Calculated properties

gas-phase abstraction Cu(iPr-amd) + H → Cu(CH3CH(CH3)NC(CH2)NCH(CH3)CH3) + H2, iPr-amd: N,N'-diisopropylacetamidinate; r2SCAN-D4//ωB97X-D3(BJ) (remark: the same calculation in ωB97M-V missed its lab check on activation energies); activation enthalpy at 298 K (from separated reactants, doublet path): -1.6 kJ/mol
CH$_3$CO(ads) on CO-precovered Ir(111) with a CO areal density of 7.8 × 10^14 cm⁻², in-plane cell area 1.03 nm²; rev-vdW-DF2 (remark: the layer rearranges into a higher form than its reference, and a lower one may exist); shortest bond from adsorbate C to surface Ir: 1.98 Å; shortest bond from adsorbate O to surface Ir: 2.16 Å; longest C-H bond length within the adsorbate: 1.10 Å; C-C bond length within the adsorbate: 1.50 Å; C-O bond length within the adsorbate: 1.27 Å
NbCp(CO)4 adsorbed on Si-terminated NbSi2(10-12); detailed balance with unit sticking on r2SCAN+rVV10//rev-vdW-DF2 (remark: the same calculation in rev-vdW-DF2 missed its lab check on binding energies; some starts fell apart, so it may be short-lived); log10 of the desorption rate constant in s⁻¹ (200 °C): 1.4; log10 of the desorption rate constant in s⁻¹ (300 °C): 4.6; log10 of the desorption rate constant in s⁻¹ (400 °C): 6.7
C atom adsorbed on the Si-terminated (112) surface of tetragonal WSi$_2$; optB88-vdW//rev-vdW-DF2 (remark: the same calculation in rev-vdW-DF2 missed its lab check; the surface itself rearranges); formation energy (against CH4(g) and H2(g)): 2.09 eV
gaseous WCl5(OEt), name: pentachloro(ethoxo)tungsten; ωB97X-D3(BJ); shortest W-Cl distance (center to ligand): 2.289 Å; longest W-Cl distance (center to ligand): 2.316 Å; W-O distance: 1.803 Å; smallest Cl-W-Cl angle: 87 degrees; largest Cl-W-Cl angle: 178 degrees; smallest Cl-W-O angle: 86 degrees
NiSi (Pnma), freestanding NW (wire axis ∥ [010], D = 1.65 nm), modeled as a periodic Ni$_{30}$Si$_{30}$ cell of 60 atoms; r²SCAN (remark: partly reconstructed from the ideal cut); density of states at the Fermi level: 0.376 states/(eV atom)
the reaction SiI2CH2CHCH2* → SiICH2CHCH2* + I* on Ni-terminated δ-Ni2Si(100) (axes b < a < c); harmonic transition-state theory on r2SCAN+rVV10//rev-vdW-DF2 (remark: the same calculation in rev-vdW-DF2 missed its lab check on barriers); log10 of the forward rate constant in s⁻¹ (200 °C): 12.1; log10 of the forward rate constant in s⁻¹ (300 °C): 12.2; log10 of the forward rate constant in s⁻¹ (400 °C): 12.2; log10 of the backward rate constant in s⁻¹ (300 °C, per site at unit coverages): 9.5
bare W(110) vs. amorphous Si$_3$N$_4$, NH$_2$ and NH densities 4.3 and 4.3 nm⁻², initial uptake of methoxo(methyl)bis(methylcyclopentadienyl)hafnium after the inhibitor acetic acid (100 Pa; a layer with a one-molecule gap in each cell wherever it stays), precursor gas at 10 Pa; transition-state theory on r2SCAN+rVV10 (no better than guessing on published processes) (remark: this method missed its lab check on sticking probabilities; first steps on ideal surfaces, not a film's selectivity; one patch of a glass that a learned potential made; the slab has a lower form; this approach missed its lab check on selectivity; uptake on Si3N4 may be too low; uptake on W(110) is rough); log10 of the uptake rate on W(110) over that on Si3N4 (150 °C): -7.2; log10 of the uptake rate on W(110) over that on Si3N4 (250 °C): -5.8; log10 of the uptake rate on W(110) over that on Si3N4 (350 °C): -4.8
the sublimation 1/2 Ag2(C10H19N2)2(s) → AgC10H19N2(g) (C10H19N2 has SMILES CC(C)(C)N=C1CCC(C)(C)[N-]1), molecular crystal, space group P21/c, 2 formula units per primitive cell; r2SCAN+rVV10//rev-vdW-DF2 (remark: the same calculation in rev-vdW-DF2 missed its lab check on differences between like compounds); static sublimation energy (no vibrations): 276.8 kJ/mol; sublimation enthalpy at 298 K (estimated as the static energy minus 2RT): 271.9 kJ/mol
Rh$_2$Si (011) (Pnma), outer planes as cut: Rh2/Si2/Si2/Rh2 at depths of 0.0/0.1/1.1/1.3 Å, axes: 5.5 × 3.9 × 7.4 Å; RPBE//rev-vdW-DF2 (remark: not checked against measurements); surface energy (at mid-range chemical potentials): 1.78 J/m2
CH(ads) on CO-precovered Ru(0001) with a CO areal density of 3.9 × 10^14 cm⁻², in-plane cell area 1.02 nm²; rev-vdW-DF2 (remark: this method missed its lab check on clean surfaces); formation energy (against CH4(g) and H2(g)): 0.54 eV; change in adsorption energy from the clean surface (positive if weaker): 0.11 eV
4H-SiC, chlorine incorporated on the carbon sublattice neighboring an interstitial nitrogen atom, 4H polytype, charge 0, Cs symmetry, local vibrational mode: the only one found about its light atoms; r²SCAN; isotope shift of the harmonic wavenumber (¹⁵N in place of ¹⁴N at the defect's N): -28.0 cm-1
(Al_Zr, V_O) defect pair at the 180° domain wall parallel to (010) in the polar orthorhombic Pca2₁ phase of ZrO$_2$, Pbca-type DW (tetragonal-mode reversal, no polar-layer shift), charge state +1, complex at (0, 0, 0) and (0.25, -0.25, 0.25) of the nonpolar parent, 3-coordinate O site, 54 Å² of DW per complex, DW migration with O crossing the cation plane; r2SCAN on r2SCAN+rVV10 geometries (remark: not checked against measurements); barrier for the same area of wall without the defect: 0.688 eV
reaction C6H6* → CHCHCHCHCHCH* on Mo(110); harmonic transition-state theory on RPBE//rev-vdW-DF2; log10 of the forward rate constant in s⁻¹ (200 °C): 1.7; log10 of the forward rate constant in s⁻¹ (300 °C): 3.7; log10 of the forward rate constant in s⁻¹ (400 °C): 5.0; log10 of the backward rate constant in s⁻¹ (300 °C): 2.1; log10 of the reaction probability per collision from the gas (300 °C): -4.6
a-Al$_2$O$_3$ with a surface OH coverage of 7.2 per nm², reaction O-H* + HfCl4 → O-HfCl3* + HCl at a full inhibitor layer of ethanol (bound by EtOH + OH* → C2H5O* + H2O; 5.4 per nm²), A = 1.11 nm² per cell; r2SCAN+rVV10 (remark: one patch of a glass that a learned potential made; the slab has a lower form); Bader charge of the reacting O atom at the transition state: -1.61 e; Bader charge of the reacting H atom at the transition state: 0.35 e; Bader charge of the reacting Hf atom at the transition state: 2.52 e; Bader charge of the reacting Cl atom at the transition state: -0.37 e
amorphous SiCN:H with a hydrogen content of 39 at.% (simulation cell Si$_{36}$N$_{22}$C$_{28}$H$_{54}$), one Xe atom, static geometry at the minimum-energy site of one simulation cell, centre 2.11 Å from the closest atom of the guest-free glass, closest contact Xe···H = 2.76 Å; r2SCAN+rVV10 (remark: the glass is a bond-switching model); Bader charge of Xe: 0.03 e; largest displacement of an atom of the glass: 0.80 Å; strain energy of the glass: 0.22 eV